* Rb2TeSe4 (C2/m): MS2 (remark: doubtful: it includes the strain energy of another functional's geometry) enthalpy of formation -0.70 eV per atom
* MgAg (P4/mmm, tetragonal), under +1.5% of biaxial strain in the (001) plane: optB88-vdW mean density of states in a window of roughly ±0.4 eV centred on E_F 0.302 states/eV per atom
* tungsten diselenide, 2D slab: GGA-PBEsol ionization potential (IP) 5.14 eV
* ScGaS₃ (P3m1, trigonal), 2D slab, 2 layers: PBE+D3(BJ) mean nearest-neighbor separation 2.350 Å, distance between the outermost atomic planes 15.10 Å, avg. interlayer spacing 9.053 Å
* Li4Mn3FeAs4O16 (Pm): PBE+U (remark: not the ground state) maximum local spin moment 4.700 μ_B
* Na₃AgIn₂ (Fd3̄m, cubic): GGA-PBEsol enthalpy of formation -0.14 eV per atom
* InGaSeTe (P3m1, trigonal), 2D slab, 4 layers: PBEsol+D3(BJ) (remark: doubtful) ionization potential (IP) 4.65 eV
* sodium bismuth sulfide (112̄0) (R3̄m, rhombohedral), 12.2 Å film: GGA-PBE EA 3.18 eV
* GaAlPSb (112̄0) (P3m1, trigonal), 8.2 Å film: HSE calculated E_gap 1.84 eV
* m-zirconium dioxide (010), 5.2 Å film: PBE0@PBE EA 1.03 eV [observed: ZrO2 (phase not stated): electron affinity 2.5 eV]
* B2PSb (P3m1): r²SCAN calculated lowest direct bandgap 1.316 eV
* AuGa, (001)-oriented slab, about 13 Å thick, with Zn for the outermost Ga: GGA-PBEsol calculated E_gap 0.00 eV
* TiV₂H₄ (I4₁/a, tetragonal): r²SCAN enthalpy of formation -0.32 eV per atom
* TiMo₂ (Fmmm, orthorhombic): DFT-LDA (remark: doubtful: it includes the strain energy of another functional's geometry) enthalpy of formation -0.07 eV per atom
* ZrNb5CN5 (P3m1), O substituting for N (site 5 of 5), 20% O: GGA-PBE mean density of states in a window of roughly ±0.4 eV centred on E_F 0.302 states/eV per atom
* Na2NBr (P-6m2), O substituting for N, 1 in 8: GGA-PBEsol energy of substitution -1.76 eV
* CdZnS2 (P3m1), (11-20) surface, 7.9 Å film: HSE06@PBE ionization potential (IP) 6.90 eV
* LiInSe2 (R3m): GGA-PBE calculated E_gap 0.17 eV [observed: LiInSe2 (Pna21): band gap 2.86 eV]
* ScInN₂ (010) (C2/m, monoclinic), 8.1 Å film: GGA-PBEsol work function φ 4.26 eV
* Hf₃ZrN₄ (010) (C2/m, monoclinic), 6.4 Å film: DFT-LDA (remark: doubtful: it includes the strain energy of another functional's geometry) surface energy 3.42 J/m²
* InAl₄GaN₆ (Pm, monoclinic): GGA-PBE mean atomic volume 11.6 Å³/atom
* CaGa (100) (Cmcm, orthorhombic), 5.9 Å film: PW91 mean density of states in a window of roughly ±0.2 eV centred on E_F 0.397 states/eV per atom
* delta-hafnium nitride (001), 11.2 Å film: GGA-PBEsol work function φ 2.34 eV [observed: HfN (Fm-3m): work function 3.7 eV]
* NaCl-type lithium hydride, Ni_Li, 12.5% Ni: GGA-PBEsol (remark: doubtful: the moment doesn't fit the electron count, so bands are partly filled on this k-mesh) total magnetic moment per cell 0.632 μ_B, maximum local spin moment 0.418 μ_B
* Si2GeN4 (P21/m): HSE calculated lowest direct bandgap 5.067 eV
* SnSiGeO6 (P1): vdW-DF (remark: doubtful) hole effective mass (harmonic mean over directions) 4.081 m₀
* Ga₃Al₃AsP₂Sb₃ (P31m, trigonal): GGA-PBE compression modulus 59 GPa
* LaYSb2 (R-3m): MACE-MPA-0 (machine-learned potential) (remark: without LO-TO splitting) highest optical phonon frequency at Γ 161 1/cm
* Ga2AlPAs2 (P3m1), (11-20) surface, 6.0 Å film: GGA-PBEsol EA 5.01 eV
* GaAlO₃ (112̄0) (R3c, rhombohedral), 9.8 Å film: HSE06@PBE ionization potential (IP) 8.40 eV
* Ag2In (R-3m), (11-20) surface, 7.8 Å film: PW91 calculated E_gap 0.00 eV
* BaCa₂F₆ (101̄0) (P3̄m1, trigonal), 7.0 Å film: GGA-PBEsol mean nearest-neighbor separation 2.252 Å, z_max − z_min of the slab's atomic positions 6.054 Å, shortest interatomic contact 2.086 Å